{"compound": "clean (110) facet of Mo", "system": "reaction MoO2Cl2 → MoO2Cl* + Cl* at a full inhibitor layer of acetic acid (bound by AcOH → C2H3O* + O* + ½ H2; 3.9 per nm²), simulation cell cross-section 1.54 nm²", "method": "r2SCAN+rVV10", "remark": "not checked against measurements", "reaction energy with the products still adsorbed, referenced to the separated reactants [eV]": -1.28}
{"compound": "reaction tmm* + O* → CH2C(CH)CH2* + OH* on Ru(10-15)", "system": "tmm: trimethylenemethane", "method": "r2SCAN+rVV10//rev-vdW-DF2", "remark": "not checked against measurements", "reaction energy for separately adsorbed reactants and products [eV]": 0.01}
{"compound": "CH2CHCHCH2O* → CH2CHCHCH2* + O* on Rh(111)", "method": "RPBE//rev-vdW-DF2", "remark": "not checked against measurements", "reaction energy for separately adsorbed reactants and products [eV]": -0.62}
{"compound": "clean (110) facet of W", "system": "reaction HfCp(NMe2)3 → Hf(C5H5)(NMe2)2* + NMe2* (HfCp(NMe2)3 = (cyclopentadienyl)tris(dimethylamido)hafnium) at a full inhibitor layer of ethanol (bound by EtOH → C2H5O* + ½ H2; 6.7 per nm²), less one molecule per cell,, simulation cell cross-section 1.48 nm²", "method": "r2SCAN+rVV10", "remark": "not checked against measurements; a product has no bond to the surface, and might desorb; the reference layer relaxed to a lower form", "reaction energy with the products still adsorbed, referenced to the separated reactants [eV]": 1.15}
{"compound": "otherwise H-passivated 4H-SiC(0001) surface with bilayer-high steps", "system": "reaction Br* + H* → HBr(g) (recombinative desorption) at an atom of a step's edge and a top atom bonded to it (C-Br and Si-H), periodic surface cell, 2.62 nm²", "method": "RPBE//r2SCAN+rVV10", "remark": "not checked against measurements", "ΔE_rxn (separated products) [eV]": 1.22}
{"compound": "amorphous Si3N4 with 4.3 NH2 and 4.3 NH per nm²", "system": "reaction C4H7O2* + H* → nPrCOOH at a full inhibitor layer of butanoic acid (bound by nPrCOOH + NH2* → C4H7O2* + NH3; 4.3 per nm²), 1.16 nm² cell", "method": "ωB97M-V//r2SCAN+rVV10", "remark": "r2SCAN+rVV10 missed its lab check on layers' densities and losses; its edge-sharing tetrahedra may be unusually reactive; one patch of a glass that a learned potential made; the slab has a lower form", "energy change of reaction, with the products still adsorbed [eV]": 2.63, "ΔE_rxn to the separated products [eV]": 4.50, "desorption energy of the gaseous by-product [eV]": 1.87}
{"compound": "reaction Ir(EtCp)(chd)* + O* → Ir(cyclo[CH2CHCHCHCHCH])(EtCp)* + OH* on Ir(111)", "system": "chd: 1,3-cyclohexadiene", "method": "rev-vdW-DF2", "remark": "this method puts whole depositions too far uphill", "reaction energy for separately adsorbed reactants and products [eV]": -2.41}
{"compound": "MoO2(NH)Cl2* + H* → MoO2(NH)Cl* + HCl* on the Mo/N-terminated β-Mo2N(001) surface", "method": "rev-vdW-DF2", "remark": "this method puts whole depositions too far uphill; the program warned about an electronic state", "reaction energy for separately adsorbed reactants and products [eV]": 0.79}
{"compound": "*PF2 → *PF + *F on NiSi2(111) (Si-terminated)", "method": "r2SCAN+rVV10//rev-vdW-DF2", "remark": "not checked against measurements", "reaction energy for separately adsorbed reactants and products [eV]": -1.05}
{"compound": "the reaction SiH2Br* → SiH2* + Br* on Si-terminated tetragonal MoSi2(112)", "method": "rev-vdW-DF2", "remark": "not checked against measurements", "reaction energy for separately adsorbed reactants and products [eV]": -0.48}
{"compound": "reaction Ti(N(CH3)2)* + H* → Ti* + HN(CH3)2* on Al-terminated γ-TiAl(110)", "method": "r2SCAN+rVV10//rev-vdW-DF2", "remark": "this method puts whole depositions too far uphill; the energy of spin polarization is rev-vdW-DF2's; the slab's lower magnetic state isn't used", "reaction energy for separately adsorbed reactants and products [eV]": 1.05}
{"compound": "clean InP(110)", "system": "reaction Al (adatom) + In (top layer) → Al (top layer) + In (adatom) (an adatom's exchange into the top layer), 1.47 nm² cell", "method": "rev-vdW-DF2//r2SCAN+rVV10", "remark": "not checked against measurements", "reaction energy [eV]": -0.93, "reaction energy into the product at the optimal site identified [eV]": -1.03}
{"compound": "(0001)-oriented cobalt with a clean surface", "system": "etch step ClF3(g) → Cl (on 3 Co) + 3 F (each on 3 Co) (ClF3 breaking its Cl-F bond), 0.84 nm^2 surface supercell", "method": "RPBE//r2SCAN+rVV10", "remark": "not checked against measurements", "reaction energy from the separated reactants to the product [eV]": -7.84}
{"compound": "amorphous HfO2 with 6.7 OH per 100 Å² of surface", "system": "reaction [C4H9O3P]H* + Hf(NMe2)4 → [C4H9O3P]Hf(NMe2)3* + HNMe2 (Hf(NMe2)4 = tetrakis(dimethylamido)hafnium) at a full inhibitor layer of butylphosphonic acid (bound by BuPO3H2 + OH* → PC4H10O3* + H2O; 3.3 per nm²), less one molecule per cell,, simulation cell cross-section 1.19 nm²", "method": "ωB97M-V//r2SCAN+rVV10", "remark": "not checked against measurements; one patch of a glass that a learned potential made", "reaction energy with the products still adsorbed, referenced to the separated reactants [eV]": -2.20, "overall reaction energy, separated reactants to separated products [eV]": -1.12}
{"compound": "amorphous SiO2 with 4.1 OH per nm²", "system": "reaction [CHO2]* + Hf(NMe2)4 → NMe2* + [CHO2]Hf(NMe2)3 (Hf(NMe2)4 = tetrakis(dimethylamido)hafnium) at a full inhibitor layer of HCOOH (bound by HCOOH + OH* → CHO2* + H2O; 4.1 per nm²), 1.45 nm² cell", "method": "r2SCAN+rVV10", "remark": "not checked against measurements; one patch of a glass that a learned potential made; the slab has a lower form", "reaction energy with the products still adsorbed, referenced to the separated reactants [eV]": -1.90, "overall reaction energy, separated reactants to separated products [eV]": -1.14}
{"compound": "amorphous WO3 with 4.1 OH per nm² (a model of tungsten's native oxide)", "system": "reaction O-H* + Ru(EtCp)2 → O-Ru(EtCp)* + EtCpH (Ru(EtCp)2 = bis(ethylcyclopentadienyl)ruthenium) at a full inhibitor layer of butylphosphonic acid (bound by BuPO3H2 + OH* → PC4H10O3* + H2O; 1.4 per nm²), less one molecule per cell,, 1.46 nm² cell", "method": "r2SCAN+rVV10", "remark": "not checked against measurements; one patch of a glass that a learned potential made; the separated products may be too high", "overall reaction energy, separated reactants to separated products [eV]": 0.55}
{"compound": "SiH3CH3* → SiH2CH3* + H* on Co/Si-terminated CoSi(100)", "method": "r2SCAN+rVV10//rev-vdW-DF2", "remark": "not checked against measurements; the slab's lower magnetic state isn't used", "reaction energy for separately adsorbed reactants and products [eV]": -0.32}
{"compound": "reaction Cu(hfac)(vtms)* + H* → Cu(vtms)* + Hhfac* on Al-terminated θ-CuAl2(001)", "system": "Hhfac: hexafluoroacetylacetone (enol), hfac: hexafluoroacetylacetonate, vtms: vinyltrimethylsilane, SiC5H12", "method": "rev-vdW-DF2", "remark": "this method puts whole depositions too far uphill", "reaction energy for separately adsorbed reactants and products [eV]": -0.47}
{"compound": "AlN(10-10), with one NH2 on each top Al and one H on each top N", "system": "etch step *Al + *NH2 + HF(g) + HF(g) → *Al-F + HF(g) + NH3(g) (HF turning NH2 into NH3, with a second HF as the proton's relay), 0.93 nm² cell", "method": "HSE06-D3(BJ)//r2SCAN+rVV10", "remark": "not checked against measurements", "overall reaction energy (isolated reactants to isolated products) [eV]": -1.32, "energy change on forming the adsorbed products from the separated reactants [eV]": -1.33, "total desorption energy of the two gaseous products [eV]": 0.01}
{"compound": "otherwise clean Si0.25Ge0.75 (001) surface with its 2×1 reconstruction", "system": "reaction Cl* + H* → HCl(g) (recombinative desorption) at neighbouring atoms of two dimers in one row (Si-Cl and Si-H), periodic surface cell, 2.51 nm²", "method": "rev-vdW-DF2//r2SCAN+rVV10", "remark": "not checked against measurements; one random arrangement of the alloy", "ΔE_rxn (separated products) [eV]": 2.41, "reaction energy, final state = products on the surface before desorption [eV]": 2.12, "desorption energy of the gaseous product [eV]": 0.29}
{"compound": "surface reaction Al(CH3CH(CH2)CH3)3I(ads) → Al(CH3CH(CH2)CH3)3(ads) + I(ads) on Al3Sc(111) with mixed Al/Sc termination", "method": "r2SCAN+rVV10//rev-vdW-DF2", "remark": "this method puts whole depositions too far uphill; an adsorbate has partly split", "reaction energy for separately adsorbed reactants and products [eV]": -0.44}
{"compound": "fluorinated β-Ga2O3(010), with 11.6 F per nm²", "system": "ligand transfer F* + Al(CH3)3 → CH3* + AlF(CH3)2, which hands CH3 to a top Ga atom (originally bonded to 3 F and 2 O), 1.37 nm² cell", "method": "rev-vdW-DF2//r2SCAN+rVV10", "remark": "not checked against measurements; the surface is metastable, as it has a lower form", "overall reaction energy, separated reactants to separated products [eV]": -1.34, "energy of the adsorbed product state with respect to the separated reactants [eV]": -2.60, "product desorption energy [eV]": 1.26}
{"compound": "reaction TiCpCl3* → TiCl3* + (Cp)* on Al-terminated Al3Ti(110)", "method": "rev-vdW-DF2", "remark": "this method puts whole depositions too far uphill", "reaction energy for separately adsorbed reactants and products [eV]": -0.35}
{"compound": "H-covered Si(001)-2×1, with one Ga atom in the nearest like top site that isn't bonded to the site", "system": "reaction H* + H* → H2(g) (recombinative desorption) at neighbouring atoms of two dimers in one row (Si-H and Si-H), no H on Ga, 2.36 nm² cell", "method": "HSE06-D3(BJ)//r2SCAN+rVV10", "remark": "not checked against measurements", "ΔE_rxn (separated products) [eV]": 2.32, "reaction energy, final state = products on the surface before desorption [eV]": 2.24, "desorption energy of the gaseous product [eV]": 0.08}